{"compound": "the reaction CH2C(C)C(CH)CH2* → CH2C(C)C(C)CH2* + H* on Ru(10-15)", "method": "r2SCAN+rVV10//rev-vdW-DF2", "remark": "the same calculation in rev-vdW-DF2 missed its lab check", "activation barrier relative to the adsorbed reactant [eV]": 0.40}
{"compound": "hydrogenated amorphous silicon carbonitride (SiCN:H) with 39% H (modelled as Si36N22C28H54)", "system": "one H2O molecule, at one cell's lowest site, centred 2.17 Å from the nearest atom of the undisturbed glass, closest contact H to N 1.88 Å", "method": "rev-vdW-DF2 on r2SCAN+rVV10 geometries", "remark": "not checked against measurements; the glass is a bond-switching model; for the intact gas, which may also react with the glass", "ΔE_sol (free gas → dissolved state, negative if exothermic) [eV]": -0.70}
{"compound": "gas-phase ligand exchange Ir(acac)(CO)2 + AlH3 → IrH(CO)2 + AlH2(acac)", "system": "acac: acetylacetonate", "method": "ωB97M-V//ωB97X-D3(BJ)", "remark": "not checked against measurements; part of the path wasn't followed, so the barrier may be higher", "relative enthalpy ΔH of the singlet TS in step 1 of 2 at 298 K (separated reactants as zero) [kJ mol⁻¹]": -61.9}
{"compound": "tetragonal (P42/nmc) ZrO2 with Sc on 3.12% of the cation sites and Ta on 3.12% of the cation sites", "system": "stress-free, one quasi-random Zr30ScTaO64 cell", "method": "r2SCAN+rVV10", "ECN of Sc": 6.5, "average first-shell bond length of Sc [Å]": 2.169, "ECN of Zr": 6.7, "average first-shell bond length of Zr [Å]": 2.154, "ECN of Ta": 4.6, "average first-shell bond length of Ta [Å]": 1.949}